First-principles data

crystal  symmetry  system  theory  remark  total energy minus that of the P1 configuration in which 67% of pairs are unlike [meV per atom]
Ag2CdGeTe3S  Cm  Cm order with 50% unlike pairs  DFT (PBEsol)  -  3.973
triclinic CuAgAl<sub>2</sub>S<sub>2</sub>Te<sub>2</sub>  P1  P1 configuration, 58% heteroatomic pairs  AM05  doubtful: it includes the strain energy of another functional's geometry  17.93
HfZr2S5Te  P1  P1 order with 44% unlike pairs  rev-vdW-DF2  -  -0.036
monoclinic BeCu<sub>2</sub>SiTeSe<sub>3</sub>  Pm  -  r2SCAN meta-GGA  doubtful: it includes the strain energy of another functional's geometry  115.8
triclinic Ag<sub>2</sub>Al<sub>2</sub>S<sub>2</sub>TeSe  P1  P1 configuration, 50% heteroatomic pairs  LAK  doubtful: it includes the strain energy of another functional's geometry  202.7
AgCuGa2Te3Se  Pc  -  r²SCAN0  doubtful: it includes the strain energy of another functional's geometry  37.68
monoclinic CuAgAl<sub>2</sub>S<sub>3</sub>Te  Cm  -  DFT (PBEsol)  -  12.92
MgIn2SeSTe2  Pc  -  PBE0+SOC  doubtful: it includes the strain energy of another functional's geometry  12.84